Computed values

compound  functional  remark  log₁₀ of the tunnelling current density Jt at the breakdown voltage [A/cm²]
1.4-micron-thick Ga₂AsP with 1E15/cm³ doping  band-to-band tunnelling in the simulated diode, from HSE06-matched PBE bands  an upper limit  -20
3C-SiC (thickness 10 µm, doping 1e16 cm⁻³)  VASP (PBE)  an upper limit  -20